SrAlSiH (P3m1), (11-20) surface, 8.4 Å film / HSEsol (remark: doubtful: it includes the strain energy of another functional's geometry) / surface energy γ: 1.06 J/m²
RbCsHOCl (Cm), (010) slab, 8.6 Å film / r²SCAN / surface energy γ: 0.25 J/m²
Co2Ni3Cu2 (I4mm), (100) surface, 6.1 Å film / PET-OMat-S (machine-learned potential) / surface energy γ: 2.26 J/m²
GaCuPd (I4mm), (100) slab, 6.2 Å film / GGA-PBEsol / surface energy γ: 1.50 J/m²
Ni4YSb2 (P42/mnm), (100) slab, 3.7 Å film / optB86b-vdW (remark: doubtful: it includes the strain energy of another functional's geometry) / surface energy γ: 1.57 J/m²
TiZrN (Pmn21), (100) slab, 4.7 Å film / DFT-LDA (remark: doubtful: it includes the strain energy of another functional's geometry) / surface energy γ: 2.72 J/m²
SnPd8As2 (P-1), (100) slab, 8.9 Å film / HSE (remark: doubtful: it includes the strain energy of another functional's geometry) / surface energy γ: 1.14 J/m²
PdFr2Br6 (Fm-3m), (111) slab, 6.2 Å film / r²SCAN+D3(BJ)+SOC (remark: doubtful: it includes the strain energy of another functional's geometry) / surface energy γ: 0.14 J/m²
CsCl-type RuV, (110) slab, 4.2 Å film / r²SCAN+SOC / surface energy γ: 2.43 J/m²
BiPdCa (F-43m), (110) slab, 7.1 Å film / r²SCAN / surface energy γ: 0.78 J/m²
CuFe2Zr3 (P4/mmm), (110) slab, 8.8 Å film / DFT-LDA (remark: doubtful: it includes the strain energy of another functional's geometry) / surface energy γ: 1.96 J/m²
Al3Zn2NiY3 (P-62m), (10-10) slab, 18.0 Å film / optB86b-vdW (remark: doubtful: it includes the strain energy of another functional's geometry) / surface energy γ: 1.48 J/m²
MoZnN2 (P63/mmc), (11-20) slab, 5.8 Å film / r²SCAN / surface energy γ: 2.66 J/m²
ZnKSb (P-6m2), (11-20) slab, 4.5 Å film / GGA-PBEsol / surface energy γ: 0.47 J/m²
BiSn3LiTe5 (R3m), (11-20) slab, 4.4 Å film / GGA-PBEsol / surface energy γ: 0.26 J/m²
K4NaAt5 (R-3m), (11-20) surface, 10.0 Å film / r²SCAN / surface energy γ: 0.18 J/m²